First-principles data

HSE06 hybrid DFT run on CsPbAsCl6 (space group P312) finished: computed band gap = 4.06 eV
r2SCAN meta-GGA run on Ni2Au3Zn4 (space group C2/m) finished: permittivity at 633 nm (ε1) = -8.1, permittivity at 633 nm (ε2) = 16
r2SCAN+rVV10 run on Ba4As2O (space group Cmce, #64) finished: electrons per atom (filled shells, Ba 5p) = 5.9, band centre from the valence band top (filled shells, Ba 5p) = -13.10 eV, electrons per atom (filled shells, As 4s) = 1.8, band centre from the valence band top (filled shells, As 4s) = -8.79 eV, electrons per atom (filled shells, As 4p) = 4.9, band centre from the valence band top (filled shells, As 4p) = -0.83 eV
r2SCAN meta-GGA run on BaMgPtGe2 (space group I-4m2, #119) finished: colour CIELAB (L*) = 75, colour CIELAB (a*) = -4, colour CIELAB (b*) = 1, colour CIELAB (C*) = 4
r2SCAN meta-GGA run on Ti4Mo2Zn3C3 (space group C2/c, #15) finished: electrons per atom (filled shells, Ti 3d) = 2.9, band centre from the Fermi level (filled shells, Ti 3d) = -2.25 eV, electrons per atom (filled shells, Mo 4d) = 5.3, band centre from the Fermi level (filled shells, Mo 4d) = -3.08 eV, electrons per atom (filled shells, Zn 3d) = 9.9, band centre from the Fermi level (filled shells, Zn 3d) = -6.89 eV
r2SCAN+U run on CsAgPuCl5 (space group C2/c) finished: magnetisation = 0.21 T
r2SCAN meta-GGA run on NdAgSn (space group P63mc) finished: energy of formation = -0.70 eV per atom
r2SCAN+rVV10 run on Ca3LaSb3 (space group P213, #198) finished: mean Bader basin volume (Ca) = 15.5 Å³, mean Bader basin volume (La) = 24.7 Å³, mean Bader basin volume (Sb) = 48.5 Å³
r2SCAN meta-GGA run on Mo5Cr (space group Cmmm, #65) finished: net moment = 0.00 μB per atom
r2SCAN meta-GGA run on Hf4Nb2Sn3C3 (space group C2/c, #15) finished: states at the Fermi level per eV per atom of its element (Hf 5d) = 0.46, states at the Fermi level per eV per atom of its element (Nb 4d) = 0.72, states at the Fermi level per eV per atom of its element (Sn 5s) = 0.035, states at the Fermi level per eV per atom of its element (Sn 5p) = 0.21, states at the Fermi level per eV per atom of its element (C 2p) = 0.076
r2SCAN meta-GGA run on V2Pd (space group P4/nmm, #129) finished: bulk modulus = 167 GPa
r2SCAN meta-GGA run on CoNi2Cu (space group P4/mmm, #123) finished: electrons per atom (filled shells, Co 3d) = 7.7, band centre from the Fermi level (filled shells, Co 3d) = -3.07 eV, electrons per atom (filled shells, Ni 3d) = 8.9, band centre from the Fermi level (filled shells, Ni 3d) = -2.12 eV, electrons per atom (filled shells, Cu 3d) = 9.8, band centre from the Fermi level (filled shells, Cu 3d) = -3.00 eV
r2SCAN meta-GGA run on Ba2Mg16Al (space group R3m, #160) finished: shear modulus = 25.3 GPa, Young's modulus = 60.6 GPa, Poisson ratio = 0.20, density = 2.31 g/cm³, hydrostatic bulk modulus = 33.4 GPa, universal anisotropy index = 0.07
r2SCAN+U run on Sr3NiIr2O9 (space group P-3m1, #164) (remark: metallic, and in good metals electrons carry most of the heat) finished: bulk over shear modulus = 2.14, longitudinal sound speed = 5.96 km/s, transverse sound speed = 3.20 km/s, mean sound speed = 3.57 km/s, Debye temperature = 461 K, minimum lattice thermal conductivity = 1.3 W/(m K)
r2SCAN meta-GGA run on Hf2Ru6B (space group Fm-3m, #225) finished: nearest neighbours (Ru–B) = 2.09 Å, nearest neighbours (Hf–Ru) = 2.83 Å
r2SCAN meta-GGA run on Y7Sc (space group Fm-3m) finished: states at the Fermi level = 1.30 per eV per atom